* layer of (001)-oriented m-HfO2 with an amorphous SiO2 underlayer, O atom (bonded to 2 Si at 1.63 to 1.66 Å with an angle of 118°; 5.2 Å from the defect's centre; 1.2 Å into the amorphous SiO2 from the interface) at an O vacancy (charge 0; 2.5 Å into the monoclinic HfO2 from the interface) in a stack: PBEsol ΔSCF on HSE06 geometries (remark: atoms' shifts narrowly missed their lab check; one small model of the interface) ΔBE (O 1s, same atom, with defect minus without) -0.04 eV, initial-state component of the O 1s CLS vs. the same atom in the defect-free cell -0.04 eV, final-state relaxation contribution to the O 1s BE shift vs. the same atom with no defect 0.00 eV
* SiO2/Si(001), O atom (bonded to 2 Si at 1.62 Å with an angle of 131°; 3.7 Å from the defect's centre; 2.9 Å into the amorphous SiO2 from the interface) at a Si dangling bond (backed by three Si, a model of the Pb1 centre) with added F (charge 0; at the interface) in a stack: HSE06 ΔSCF (remark: atoms' shifts narrowly missed their lab check; one small model of the interface) O 1s core-electron binding energy shift (ΔCEBE), zeroed at the interior average of the amorphous SiO2 film without the defect -0.29 eV
* amorphous Al2O3 on amorphous InGa3Zn2O8, O atom (bonded to 1 H at 0.97 Å, 1 Al at 1.81 Å, 1 Ga at 2.13 Å and 1 Zn at 2.22 Å; bonded to the added H; 0.3 Å into the amorphous InGa3Zn2O8 from the interface) at interstitial H (charge +1; 0.9 Å into the amorphous InGa3Zn2O8 from the interface) in a stack: HSE06 ΔSCF (remark: atoms' shifts narrowly missed their lab check; one small model of the interface) O 1s core-electron binding energy shift (ΔCEBE), zeroed at the interior average of the amorphous InGa3Zn2O8 film without the defect 1.98 eV
* anatase TiO2(001) hydroxylated to 4.7 terminal OH groups/nm², O atom (bonded to Mo, and to Ti of the surface) of intact adsorbed MoO2Cl2, coverage 0.78 per nm²: HSE06 ΔSCF on r²SCAN+rVV10 geometries (remark: not checked against measurements; the real surface's full reconstruction is left out) O 1s XPS chemical shift referenced to the O atom bonded to Mo in the free MoO2Cl2 molecule -1.48 eV
* amorphous phase of InGaZnO4 (3 K/ps quench), hydroxyl's O at interstitial H (charge -1; with two electrons trapped on metals): r²SCAN ΔSCF (remark: a learned potential made the glass; without the cell's charged background, about 0.2 eV higher per unit of positive charge; some sites may ionize in a larger cell; some sites aren't minima in HSE06; most sites include a lasting rearrangement of the glass; most sites are probably less stable than at charge +1) ΔBE(O 1s) vs. the defect-free film's O mean, avg. of the 4 sites bonded to 1 In + 1 Zn 0.31 eV
* clean Ru(0001) surface, O atom (bonded to C and Si, and to Ru of the surface; one of 2 alike) of intact adsorbed Si(nPr)(OMe)3, coverage 0.63 per nm²: RPBE ΔSCF on r²SCAN+rVV10 geometries (remark: not checked against measurements) core-level O 1s binding-energy shift (relative to O bonded to C and Si in gaseous Si(nPr)(OMe)3, after adding the adsorbate-free surface's work function) 0.03 eV
* a-Ga-Zn-O (cation ratio Ga:Zn = 1:1), O atom (of a hydroxyl; neighbours Zn at 1.96 Å (which has 4 O), Zn at 2.04 Å (4 O), Zn at 2.12 Å (4 O); H at 0.979 Å; 0.98 Å from the defect) at interstitial H (charge +1; as a hydroxyl; nearest metals Zn at 2.4 Å, Zn at 2.4 Å, Zn at 2.6 Å, Ga at 2.7 Å and Zn at 2.7 Å): LAK ΔSCF on r²SCAN geometries (remark: a learned potential made the glass; includes a lasting rearrangement of the glass; without the cell's charged background, about 0.2 eV higher per unit of positive charge) ΔEB(O 1s) with respect to the pristine-film O average 1.64 eV
* a-In-Zn-O (cation ratio In:Zn = 1:2), O atom (neighbours Zn at 1.99 Å (which has 4 O), In at 2.08 Å (5 O), In at 2.14 Å (5 O); 2.47 Å from the defect) at an O vacancy holding one H (charge -1; as H on metal; the missing O was bonded to 2 In and 2 Zn; nearest metals In at 1.9 Å, Zn at 2.1 Å, Zn at 2.1 Å, In at 2.2 Å and Zn at 3.5 Å): HSE06 ΔSCF on r²SCAN geometries (remark: not checked against measurements; a learned potential made the glass; it may ionize in a larger cell; metals trap two of the electrons, and in HSE06 such forms are almost never as stable as charge +1; without the cell's charged background, about 0.2 eV higher per unit of positive charge) ΔEB(O 1s) with respect to the pristine-film O average -0.61 eV
* amorphous In-Ga-Zn oxide (In:Ga:Zn = 10:1:1), O atom (neighbours In at 2.16 Å (which has 6 O), In at 2.16 Å (6 O), In at 2.18 Å (6 O), In at 2.19 Å (5 O); 3.65 Å from the defect) at an O vacancy (charge +2; the missing O was bonded to 2 In and 1 Ga; nearest metals Ga at 2.1 Å, In at 2.4 Å, In at 2.4 Å, Zn at 2.9 Å and In at 3.5 Å): HSE06 ΔSCF on r²SCAN geometries (remark: not checked against measurements; a learned potential made the glass; without the cell's charged background, about 0.2 eV higher per unit of positive charge) ΔEB(O 1s) with respect to the pristine-film O average -0.23 eV
* a-Ga-Zn-O (cation ratio Ga:Zn = 2:1), O atom (of a hydroxyl; neighbours Zn at 1.85 Å (which has 4 O), Zn at 1.95 Å (3 O); H at 0.988 Å; 0.99 Å from the defect) at interstitial H (charge -1; as a hydroxyl; nearest metals Zn at 2.3 Å, Ga at 2.4 Å, Ga at 2.5 Å, Zn at 2.6 Å and Ga at 3.3 Å): r²SCAN ΔSCF (remark: a learned potential made the glass; it may ionize in a larger cell; metals trap two of the electrons; without the cell's charged background, about 0.2 eV higher per unit of positive charge) ΔEB(O 1s) with respect to the pristine-film O average -0.10 eV
* amorphous Ga2O3, O atom (neighbours Ga at 1.81 Å (which has 4 O), Ga at 1.92 Å (5 O), Ga at 2.09 Å (4 O); 2.53 Å from the defect) at an O vacancy with one H 3.0 Å away (charge -1; as H on metal; the missing O was bonded to 3 Ga; the metals nearest to the vacant site are Ga at 1.0 Å, Ga at 1.8 Å, Ga at 2.5 Å, Ga at 3.0 Å and Ga at 3.2 Å): r²SCAN ΔSCF (remark: not checked against measurements; a learned potential made the glass; metals trap two of the electrons; includes a lasting rearrangement of the glass; without the cell's charged background, about 0.2 eV higher per unit of positive charge) ΔEB(O 1s) with respect to the pristine-film O average -1.15 eV
* α-cristobalite SiO2(101) with 4.9 Q³ silanols/nm², O atom (in C5H7NiO2; bonded to C and Ni; one of 2 alike) of the adsorbed product of the step O-H* + Ni(acac)2 → O-Ni(acac)* + Hacac, coverage 0.61 per nm²: HSE06 ΔSCF on r²SCAN+rVV10 geometries (remark: not checked against measurements; the product may have lower forms) core-level O 1s binding-energy shift (relative to O bonded to C and Ni in gaseous Ni(acac)2) 0.50 eV